We ran PBEsol on tetragonal MoGe2 and found that its near-Fermi-level density of states (DOS, window half-width ≈ 0.2 eV) is 0.235 states/eV per atom and its ⟨vF⟩ is 4.000 10⁵ m/s.
When a two-dimensional structure of MoTe2 (uniaxial strain of +1.5% parallel to the shortest primitive vector) is calculated with PBE (remark: doubtful), the near-Fermi-level density of states (DOS, window half-width ≈ 0.2 eV) is 0.160 states/eV per atom.
We ran PBE on PtAl3 (space group P4/mmm, #123) (fixed CuAl3 cell) and found that its near-Fermi-level density of states (DOS, window half-width ≈ 0.2 eV) is 0.313 states/eV per atom.
When Ta2W3CN4 (space group Cm, #8) is calculated with PBE, the near-Fermi-level density of states (DOS, window half-width ≈ 0.2 eV) is 0.352 states/eV per atom.
When Pd3Sn (space group P-6m2, #187) (biaxial ε∥ = +1.2%, (0001) plane) is calculated with PBE (remark: doubtful), the near-Fermi-level density of states (DOS, window half-width ≈ 0.2 eV) is 0.798 states/eV per atom.
When B2 CoGa (space group Pm-3m) is calculated with PBEsol, the near-Fermi-level density of states (DOS, window half-width ≈ 0.2 eV) is 0.645 states/eV per atom, the ⟨vF⟩ is 2.503 10⁵ m/s and the maximum site-projected spin moment is 0.001 μB.
We ran LAK on Nb3AlC2N2 (space group Cm, #8) and found that its near-Fermi-level density of states (DOS, window half-width ≈ 0.2 eV) is 0.334 states/eV per atom.
We ran WC on PtCuAl (space group P3m1, #156) and found that its near-Fermi-level density of states (DOS, window half-width ≈ 0.2 eV) is 0.453 states/eV per atom and its ⟨vF⟩ is 6.851 10⁵ m/s.